DFT results

With r2SCAN, we obtain for Sn_Si substitutional defect at a 90° Shockley partial with Si core in cubic SiC (space group F-43m) (Burgers vector 1/6⟨112⟩, line along ⟨110⟩, glide plane (111), core structure: glide set, with the double-period reconstruction, one defect per 12.3 Å of line) (remark: this method missed its lab check in Si) a segregation energy to the dislocation with E_F at VBM + 0.52 eV, sign chosen so that positive means attraction of 0.93 eV and a segregation energy to the dislocation with E_F at VBM + 1.72 eV, sign chosen so that positive means attraction of 0.93 eV.